Calculated properties

Within r2SCAN with a full core hole, an O atom (neighbours Ga at 1.84 Å (which has 4 O), Zn at 1.96 Å (4 O), In at 2.15 Å (5 O)) in amorphous InGaZnO4 of low density (5.53 g/cm³) (defect-free, quenched sample 4, 1 eV broadening, energy scale calibrated to ZnO's measured peak) (remark: not checked against measurements; a learned potential made the glass) is found to have a peak cross-section of the O K-edge absorption (1st of 4 peaks) of 1.13 Mb, a peak cross-section of the O K-edge absorption (2nd of 4 peaks) of 0.77 Mb, a peak cross-section of the O K-edge absorption (3rd of 4 peaks) of 0.53 Mb and a peak cross-section of the O K-edge absorption (4th of 4 peaks) of 0.46 Mb.